Task: estimate the DD-PBE0 on HSE06 geometries result for B on Ge's site next to interstitial H in zinc-blende SiGe (F-43m) (an ordered alloy, charge -1, spin 1/2, about C3v symmetry, nucleus: Si with 4 Ge at 2.39 to 2.41 Å, 3.71 Å from the atom with the most spin, mean of 3 alike) (remark: this charge is never the stable one; probably depends on the cell's size).
Answer: Voronoi spin population of the atom 0.024 electrons

Q: What does r2SCAN on HSE06 geometries give for a Hᵢ-P_Si pair in 4H-silicon carbide (P6₃mc, #186) (4H polytype, charge +1, spin 1/2, on the hexagonal site of Si, about C3v symmetry, nucleus: Si with 4 C at 1.87 to 1.92 Å, 3.15 Å from the atom with the most spin, mean of 6 alike) (remark: this charge is never the stable one)?
A: The Voronoi spin population of the atom is 0.011 electrons.

Task: estimate the HSE06 hybrid DFT result for a Fᵢ-Pt_Si pair in Si (silicon) (charge 0, spin 1/2, about Cs symmetry, nucleus: Pt with 4 Si at 2.25 to 2.35 Å, part of the defect and with the most spin) (remark: sensitive to the k-mesh).
Answer: Voronoi spin population of the atom 0.203 electrons, PAW-sphere s spin population of the atom -0.003 electrons, spin-up minus spin-down p occupation in the atom's PAW sphere 0.028 electrons and integrated d spin density inside the atomic PAW sphere 0.048 electrons

Q: What does r2SCAN on HSE06 geometries give for a Nb_Hf center in m-hafnium oxide (charge -1, spin 1, about C1 symmetry, nucleus: Hf with 7 O at 2.05 to 2.26 Å, 3.39 Å from the atom with the most spin)?
A: The Voronoi spin population of the atom is 0.013 electrons.

Task: estimate the PBEsol on HSE06 geometries result for an Auᵢ center in beta-silicon nitride (P6₃/m, #176) (charge 0, spin 1/2, about C3h symmetry, nucleus: Si with 4 N at 1.73 to 1.77 Å, 2.7 Å from the atom with the most spin, mean of 3 alike).
Answer: Voronoi spin population of the atom 0.012 electrons

Task: estimate the r2SCAN on HSE06 geometries result for an Oᵢ-Oᵢ pair in α-quartz silica (P3₂21, #154) (charge -1, spin 1/2, about C1 symmetry, nucleus: Si with 5 O at 1.63 to 2.03 Å, 2.03 Å from the atom with the most spin).
Answer: Voronoi spin population of the atom -0.002 electrons

Q: What does HSE06 hybrid DFT give for a V_Ga center in GaP (gallium phosphide) (charge -2, spin 1/2, about C3v symmetry, nucleus: Ga with 4 P at 2.33 to 2.40 Å, 5.8 Å from the atom with the most spin, mean of 3 alike)?
A: The Voronoi spin population of the atom is 0.010 electrons, the PAW-sphere s spin population of the atom is 0.002 electrons, the spin-up minus spin-down p occupation in the atom's PAW sphere is 0.008 electrons and the integrated d spin density inside the atomic PAW sphere is 0.002 electrons.